Computed values

1. Fe2CoGe (F-43m): r2SCAN+rVV10 DOS within ~0.4 eV of E<sub>F</sub> 0.608 states/eV per atom, spin polarization around the Fermi energy -30.86 %, highest spin magnetic moment among all atomic sites 2.845 μB
2. AlCaSi (I4<sub>1</sub>md), point defect Sb<sub>Si</sub>, 1 in every 10 substituted: r²SCAN lattice constant a 4.263 Å, lattice constant c 14.78 Å, mean dopant–neighbour distance over the 3 closest atoms 2.645 Å, relative variation of the volume per atom 1.753 %
3. CsRbCd2Sb2 (P4mm), substitutional Li on the Cd site (Li_Cd), 1 out of 8: PBEsol DOS within ~0.4 eV of E<sub>F</sub> 0.254 states/eV per atom
4. CdZnGeO4 (Cm), neutral O vacancy (site 2 of 8), 28-atom cell: r²SCAN average outward relaxation of the first-neighbor shell around the defect -0.119 Å, largest host-atom relaxation distance 0.949 Å
5. Mn<sub>2</sub>YbGe<sub>2</sub> (I4/mmm), (100)-oriented surface, film thickness 7.8 Å: HSE06 (remark: doubtful) work function 3.8 eV
6. Si4CSn3 (Cm): HISS (remark: doubtful) DOS within ~0.4 eV of E<sub>F</sub> 0.228 states/eV per atom
7. GdCu2Ge2 (I4/mmm), (100) surface, 4.0 Å film: HSE03 (remark: doubtful: it includes the strain energy of another functional's geometry) specific surface energy 1.4 J m-2
8. NiCu<sub>3</sub>Ru<sub>2</sub>W<sub>2</sub> (Fmmm): r²SCAN mean atomic volume 13 A^3/atom
9. GaAl<sub>3</sub>P<sub>2</sub>As<sub>2</sub> (P-1): HSE06 mean atomic volume 22 A^3/atom
10. Ca2NiN2 (I4/mmm), O substituting for N, 1 in 12: EV93 net spin magnetization integrated over the cell 1 μB, highest spin magnetic moment among all atomic sites 1.028 μB
11. ZrScBa<sub>2</sub>O<sub>6</sub> (Fm-3m), point defect Ba<sub>i</sub><sup>×</sup>, 30-site supercell: r2SCAN+rVV10 DOS within ~0.4 eV of E<sub>F</sub> 0.569 states/eV per atom
12. PdPt<sub>4</sub>Ru (P4/mmm): PET-OMat-S (machine-learned potential) min. optical phonon freq. at Γ (imag. as negative) 56.96 1/cm
13. CrP, (100) slab, ~9 Å thick, outermost Cr replaced by Mn: PBEsol DOS within ~0.2 eV of E<sub>F</sub> 0.582 states/eV per atom, spin polarization around the Fermi energy -7.03 %, highest spin magnetic moment among all atomic sites 2.933 μB
14. Mn<sub>2</sub>Cu<sub>2</sub>Ca<sub>3</sub>Sb<sub>4</sub> (P-3m1), point defect Sb<sub>i</sub><sup>×</sup>, 33-site supercell: PBEsol largest host-atom relaxation distance 2.567 Å
15. GaNiCoTi (F-43m), (110)-oriented surface, film thickness 6.1 Å: PBEsol work function 4.5 eV
16. Al<sub>4</sub>CuNi<sub>2</sub> (R-3m), (11-20)-oriented surface, film thickness 4.1 Å: PBEsol DOS within ~0.2 eV of E<sub>F</sub> 0.558 states/eV per atom